First-principles data

formula & system & functional & remark & Al 2p3/2 core-level binding energy relative to E$_F$ (calibrated against one experimental peak) [eV] & Al 2p3/2 BE shift from the substrate signal [eV] & Al 2p3/2 core-level shift excluding final-state screening, relative to the same line of the substrate [eV] & final-state component of the Al 2p3/2 CLS (referenced to the substrate line) [eV] \\
\hline
bare Al(111) & surface Al atom (bonded to H and 7 Al; 0.2 Å above the adsorbate-free surface's top heavy atom) beside the adsorbed product of the step H2O → OH* + H* (H2O dissociates at a bond to H), coverage 0.91 per nm² & r²SCAN ΔSCF on r²SCAN+rVV10 geometries & its lab check passed, but had no case like this; the product may have lower forms & 72.57 & -0.08 & -0.10 & 0.02 \\